Calculated properties

compound  space group  case  theory  remark  result
HCOOH* → CHOH* + O* step on the (0001) facet of Ru precovered with 0.6 p-cymene per nm²  -  1.59 nm² cell, cymene: p-cymene  optB88-vdW//rev-vdW-DF2  the same calculation in rev-vdW-DF2 missed its lab check on clean surfaces' barriers; any barrier to entering the layer is left out  energy of the transition state relative to the gas-phase reactant -0.28 eV
vitreous ZrSiO4  -  one triplet O2 molecule, lowest-energy site in one cell, centered 2.75 Å from the nearest atom of the pristine glass, shortest O–O contact 2.85 Å  PBE0-D3(BJ) on r2SCAN+rVV10 geometries  not checked against measurements; a learned potential made the glass; the search can miss sites where the gas takes an electron or reacts  solution energy (from the free gas, negative if bound) -0.16 eV
4H-SiC(11-20), originally bare, with an adsorbed HF density of 14.9 nm⁻²  -  cell area 1.07 nm²  r2SCAN+rVV10  a rebuilt layer, which a real surface needn't reach  mean Bader charge (added H bonded to 1 C) 0.07 e; mean H-C bond length (added H bonded to 1 C) 1.092 Å
unpassivated germanium (100) in the p(2×2) tilted-dimer structure  -  Co atom (bonded to 5 C and Co, and to Ge of the surface) of intact adsorbed dicobalt hexacarbonyl tert-butylacetylene, adsorbed at a surface density of 0.78 × 10¹⁴ per cm²  HSE06 ΔSCF on r2SCAN+rVV10 geometries  not checked against measurements; partly dissociated, with a bond stretched by over 18%; less sure for a transition metal in a compound  core-level Co 2p3/2 binding-energy shift (relative to Co bonded to 5 C and Co in gaseous CCTBA) -1.66 eV
amorphous In-Ga-Zn oxide (In:Ga:Zn = 2:3:1)  -  H atom (of a hydroxyl; nearest O at 0.969 and 2.46 Å; its O has Ga at 2.02 Å (which has 5 O), Ga at 2.04 Å (6 O), Ga at 2.23 Å (5 O)) at interstitial H (charge -1; as a hydroxyl; nearest metals Ga at 2.4 Å, Ga at 2.5 Å, In at 2.6 Å, Ga at 2.7 Å and In at 2.9 Å)  LAK on r2SCAN geometries  such values missed their lab check, which had only other elements; a learned potential made the glass; it may ionize in a larger cell; metals trap two of the electrons, and in HSE06 such forms are almost never as stable as charge +1  quadrupole coupling C_Q of ²H 0.286 MHz; field-gradient asymmetry η 0.08
α-cristobalite SiO2(101) surface with 4.9 single silanol groups per nm²  -  Zr atom (in a molecule with no bond to the surface; bonded to 4 N) of intact adsorbed Zr(NMe2)4, adsorbed at a surface density of 0.61 × 10¹⁴ per cm²  r2SCAN ΔSCF on r2SCAN+rVV10 geometries  not checked against measurements; at best metastable, as a reacted form is lower; less sure for a transition metal in a compound  core-level Zr 3d5/2 binding-energy shift (relative to Zr bonded to 4 N in gaseous Zr(NMe2)4) 0.80 eV; initial-state part of the Zr 3d5/2 shift (relative to Zr bonded to 4 N in gaseous Zr(NMe2)4) 1.36 eV; final-state (screening) part of the Zr 3d5/2 shift (relative to Zr bonded to 4 N in gaseous Zr(NMe2)4) -0.56 eV
the reaction cyclo[C(O)CCH2CH2CHCCH2CH2]* → cyclo[C(O)CCHCH2CHCCH2CH2]* + H* on Pt(111)  -  -  rev-vdW-DF2  -  C-H distance in the transition state (breaking bond) 1.52 Å; magnitude of the transition state's imaginary frequency (rigid slab) 798 cm-1; net Bader charge on the adsorbate in the transition state -0.16 e; zero-point correction to the forward barrier -0.13 eV
RuO2/o-Hf0.5Zr0.5O2/RuO2 stack in short circuit ((001)-oriented Pca2_1 film, O-terminated (100) electrodes)  -  8 cation planes thick, ordered alloy, rutile RuO2 strained to fit the film, abrupt single-domain model, polarization counted from cubic fluorite, with 1/2 N added for each outermost cation at its top interface, polarized toward the top interface  r2SCAN+rVV10  the same calculation in HSE06 missed its lab check; sensitive to spin  electron barrier (interface that the polarization points away from) 3.71 eV; electron barrier (interface that the polarization points toward) 3.36 eV; hole barrier (interface that the polarization points away from) 0.96 eV; hole barrier (interface that the polarization points toward) 1.31 eV
amorphous phase of InGaZnO4 (3 K/ps quench)  -  O atom (bonded to 4 In; 3.68 Å from the defect) at an O vacancy holding one H (charge -1; as H on metal; the missing O was bonded to 2 In and 2 Zn; nearest metals In at 1.7 Å, Zn at 1.9 Å, In at 2.1 Å, Zn at 2.4 Å and Ga at 3.4 Å)  r2SCAN  not checked against measurements; a learned potential made the glass; it may ionize in a larger cell; metals trap two of the electrons, and in HSE06 such forms are almost never as stable as charge +1; without the cell's charged background, about 0.2 eV higher per unit of positive charge; with the core hole its sign may differ  initial-state O 1s binding-energy shift (relative to its element's mean in the defect-free film) 0.10 eV; initial-state O 1s binding-energy shift (relative to the same atom without the defect) -0.31 eV
Al3Zr  No. 139  free-standing [110] NW (diameter 1.36 nm), Strukturbericht D0₂₃, 48 atoms per translational repeat, stoichiometry Al36Zr12, at 300 K, longitudinal current  PBEsol on rescaled r2SCAN geometries  not checked against measurements; functionals differ widely on its moments; its moments gain little, and may vanish with more k-points  ballistic conductance 5.56 G₀; ballistic conductance per cross-sectional area 0.297 ×10¹⁵ S/m²; ratio to the bulk's ballistic conductance per area 0.683; ratio to the bulk's conductivity (at the same constant relaxation time) 0.205
monoclinic ZrO2  No. 14  Sr-Ge pair (Sr(Zr)–Ge(Zr)), charge -1, spin 1/2, about C1 symmetry, nucleus: O with 3 Zr at 2.05 to 2.18 Å, 2.72 Å from the atom with the most spin  r2SCAN on HSE06 geometries  this charge is never the stable one; the sign means little, as η is near 1  quadrupole coupling eQVzz/h of ¹⁷O -0.53 MHz
WF6 adsorbed on bare β-Si3N4(10-10)  -  coverage 0.76 per nm², intact  r2SCAN+rVV10  the gap nearly closes, so it's sensitive to the cell and method; at best metastable, as a reacted form is lower in r2SCAN+rVV10; a bond of the surface opens  net Bader charge on the adsorbate -0.97 e; vacuum level shift on adsorption -0.53 eV; magnitude of the adsorbate's Hirshfeld spin moment 1.07 μB